Simulation summary

According to r2SCAN meta-GGA, the (10-1) surface of BiIn2O3F3 (space group P-1) has a surface energy of 0.73 J/m2. At the r2SCAN meta-GGA level, RuIr2Ge7(2 1 1) (space group I4/mmm, #139) shows an E_vac − E_F of 4.53 eV. At the r2SCAN+rVV10 level, LiLu2AgO4 (space group P2/m, #10) shows an atomic volume of 13.8 Å³ per atom. According to r2SCAN+rVV10, ZrTaRu2(2 1 1) (space group Fm-3m, #225) has a surface energy of 2.57 J/m2.